| formula | space group | case | theory | nearest-neighbour distance d$_{NN}$ of C (neighbour: Al), charge -2 [angstrom] | distance of the C atom from the lattice site, charge -2 [angstrom] | nearest-neighbour distance d$_{NN}$ of C (neighbour: Al), charge -3 [angstrom] | distance of the C atom from the lattice site, charge -3 [angstrom] |
|---|---|---|---|---|---|---|---|
| alpha-AlF3 | R-3c | C on F's site | r2SCAN | 1.91 | 0.67 | 1.97 | 1.03 |